Computed values

Within r2SCAN+rVV10, a surface Al atom (bonded to 3 N, and to F of the adsorbate; level with the adsorbate-free surface's top heavy atom; one of 2 alike) beside reacted XeF2 (split into Xe (on Al) and 2 × F (on Al)) on bare AlN(10-10) (coverage 1.08 per nm²) (remark: other products may be lower) is found to have a smallest bonded Al–N distance of 1.87 Å, a longest Al–N bond length of 1.88 Å and an Al–F(ads) bond length of 1.67 Å.